* Mo$_{2}$S$_{2}$SeTe, nanosheet, biaxial in-plane strain ε = +1.6%: HSE12s (remark: doubtful) CBM depth below vacuum 4.55 eV
* Hg6TeS3Se2, sheet, +2.4% biaxial strain in its plane: r²SCAN (remark: doubtful) CBM depth below vacuum 5.00 eV
* WS$_{2}$, nanosheet, biaxial in-plane strain ε = -0.5%: WC CBM depth below vacuum 3.63 eV
* Pt$_{2}$SSe$_{3}$, nanosheet: PBEsol (remark: doubtful) CBM depth below vacuum 4.59 eV
* GaB$_{3}$N$_{2}$P$_{2}$, nanosheet, uniaxial strain ε$_{yy}$ = +1%, y in-plane and ⊥ shortest lattice vector: PBEsol CBM depth below vacuum 3.66 eV
* GaInSSe, nanosheet, biaxial in-plane strain ε = +1.5%: HSE06@PBE CBM depth below vacuum 3.46 eV
* AlSe, nanosheet, biaxial in-plane strain ε = -1%: HSE06@PBE CBM depth below vacuum 3.55 eV
* MoSSe, nanosheet: r²SCAN (remark: doubtful) CBM depth below vacuum 4.59 eV
* Ge$_{2}$SeTe, nanosheet, uniaxially strained by +3% along a shortest lattice vector: HSE06 (remark: doubtful) CBM depth below vacuum 3.64 eV
* Ti4Se3Te5, sheet, on the lattice of Zr4Se3Te5: r2SCAN+rVV10 (remark: doubtful) CBM depth below vacuum 5.06 eV
* Sn$_{2}$SeTe, nanosheet: HSE06 CBM depth below vacuum 3.48 eV
* AlB3N2P2, sheet: HSE06 (remark: doubtful) CBM depth below vacuum 3.27 eV
* Ti$_{2}$ZrHfSe$_{8}$, nanosheet, uniaxial strain of +1% in the sheet plane, transverse to the shortest primitive vector, no Poisson relaxation: HSE06 CBM depth below vacuum 5.17 eV
* MoSnS$_{4}$, nanosheet, biaxial in-plane strain ε = +1.6%: HSE12s CBM depth below vacuum 6.04 eV
* Pt$_{3}$S$_{2}$Te$_{2}$Se$_{2}$, nanosheet, biaxial in-plane strain ε = -1%: PBE0@PBE CBM depth below vacuum 3.99 eV
* MoWO$_{6}$, nanosheet, biaxial in-plane strain ε = +1%: r²SCAN (remark: doubtful) CBM depth below vacuum 7.46 eV
* InTe, nanosheet: r2SCAN+D3(BJ) CBM depth below vacuum 3.79 eV
* SnZrS$_{2}$Se$_{2}$, nanosheet: r2SCAN+rVV10 (remark: doubtful) CBM depth below vacuum 6.28 eV
* FeCl$_{3}$, nanosheet: r2SCAN+rVV10 (remark: not the ground state) CBM depth below vacuum 6.56 eV
* CdBr$_{2}$, nanosheet, in the CdCl$_{2}$ lattice: PBEsol CBM depth below vacuum 3.58 eV
* BiInSnTe$_{4}$, nanosheet: PBEsol (remark: doubtful) CBM depth below vacuum 4.88 eV
* TiSn3Se8, sheet, -0.75% uniaxial strain in its plane, at right angles to a shortest lattice vector: r²SCAN CBM depth below vacuum 5.86 eV
* Tl2O, sheet: optB88-vdW CBM depth below vacuum 3.66 eV
* Bi$_{2}$O$_{2}$ClBr, nanosheet, biaxial in-plane strain ε = +2%: HSE06 CBM depth below vacuum 4.86 eV